Computed values

Yb on AlSb(001)
functional: r2SCAN
specific interfacial energy: -1.75 J/m²